First-principles data

| crystal | symmetry | method | hyperbolic window width [eV] | interband ε2 averaged over 800–2500 nm |
|---|---|---|---|---|
| LaPd₄Ga₈ | I4/mmm, tetragonal | r²SCAN | 0.00 | 40 |
| Sr₃Ag₃Au₂ | Cmcm, orthorhombic | r²SCAN | 0.00 | 31 |
| SrAu6In4 | P-6 | r²SCAN | 0.00 | 59 |
| Ca₄RuAg | C2/c, monoclinic | r²SCAN | 0.00 | 33 |
| ScZrIr₆ | P4/mmm, tetragonal | r²SCAN | 0.00 | 48 |
| CaPtGa₂Al | Imm2, orthorhombic | r²SCAN | 0.00 | 28 |
| Mg2Ag3Zn2 | C2/m | r²SCAN | 0.00 | 29 |
| Mg₆Rh₅Ir | Immm, orthorhombic | r²SCAN | 0.00 | 15 |